Calculated properties

Within DFT (PBEsol), Ba2SrMn2O8 in R-3m (+0.75% biaxial strain in the (0001) plane) (remark: without LO-TO splitting) is found to have a highest phonon wavenumber at q = 0 (without LO–TO splitting) of 861 cm^-1.
ZrTiGe2O8 in C222 was studied in DFT (PBEsol) (remark: without LO-TO splitting), where its highest phonon wavenumber at q = 0 (without LO–TO splitting) equals 820 cm^-1.
antiperovskite Mn3PtN was studied in DFT (PBEsol) (remark: not the ground state; without LO-TO splitting), where its highest phonon wavenumber at q = 0 (without LO–TO splitting) equals 556 cm^-1.
Within DFT (PBEsol), Cu2CdSiSe4 in Pmn21 (+2% uniaxial strain along [100]) (remark: without LO-TO splitting) is found to have a highest phonon wavenumber at q = 0 (without LO–TO splitting) of 402 cm^-1.
Mo3Co in Pm-3n was studied in DFT (PBEsol) (remark: without LO-TO splitting), where its highest phonon wavenumber at q = 0 (without LO–TO splitting) equals 309 cm^-1.
HfMoGe in Pnma (under uniaxial strain of +1.5% in the [010] direction) was studied in DFT (PBEsol) (remark: without LO-TO splitting), where its highest phonon wavenumber at q = 0 (without LO–TO splitting) equals 310 cm^-1.
WAlO4 in C2/m (sheared by +4.5% between the [100] and [010] axes) was studied in HSE06 hybrid DFT (remark: without LO-TO splitting), where its highest phonon wavenumber at q = 0 (without LO–TO splitting) equals 910 cm^-1.
RbAuI2 in P6_3/mmc was studied in PET-OMAD-S (machine-learned potential) (remark: without LO-TO splitting), where its highest phonon wavenumber at q = 0 (without LO–TO splitting) equals 213 cm^-1.